Calculated properties

Within r2SCAN, half-Heusler HfIrSb (for T = 600 K) is found to have a lattice thermal conductivity (k_L) of 10 W m⁻¹ K⁻¹, a κ_lat without phonon-isotope scattering of 10 W m⁻¹ K⁻¹, a lattice thermal conductivity including grain-boundary scattering (100 nm grains) of 7.4 W m⁻¹ K⁻¹, a lattice thermal diffusivity α_L of 5.2 mm²/s, a volumetric specific heat at constant volume of 1.97 MJ/(m³ K) and a heat-capacity-weighted anharmonic linewidth-to-frequency ratio in percent of 0.62.